First-principles data

With PBEsol, we obtain for FeNi3 (space group P4/mmm) (on the lattice of FePt3) a near-Fermi-level density of states (DOS, window half-width ≈ 0.4 eV) of 1.676 states/eV per atom, a spin polarization P close to the Fermi level of -15.08 %, a largest on-site spin moment of 3.283 Bohr magnetons, a magnetocrystalline anisotropy K per atom (K > 0 for an easy axis) of 0.020 meV per atom, a magnetocrystalline anisotropy energy per unit volume (positive values favor an easy axis) of 0.225 MJ/m³ and an atomic orbital magnetic moment (most magnetic element) of 0.083 Bohr magnetons. In experiments on unstrained Fe0.25Ni0.75 (Pm-3m), the ordered moment is 3.1 μB (single crystal, for Fe, 300 K, atomically ordered, neutron scattering). In experiments on unstrained FeNi3 (Pm-3m), the magnetic anisotropy constant is -0.0025 MJ/m³ (slowly cooled, ordered).
With LDA, we obtain for AgAu7CuSn2 (space group Cm) (-2.25% uniaxial strain along [100], other dimensions held) a near-Fermi-level density of states (DOS, window half-width ≈ 0.4 eV) of 0.309 states/eV per atom.
With rev-vdW-DF2, we obtain for Ta2WSnS8 (space group Cm) (remark: doubtful: this method may have relaxed the cell to another structure than the given one) a near-Fermi-level density of states (DOS, window half-width ≈ 0.4 eV) of 0.363 states/eV per atom.
With r2SCAN, we obtain for Mn5Si2 (space group C2/m) (remark: doubtful) a near-Fermi-level density of states (DOS, window half-width ≈ 0.4 eV) of 0.725 states/eV per atom, a spin polarization P close to the Fermi level of 39.13 % and a largest on-site spin moment of 2.861 Bohr magnetons.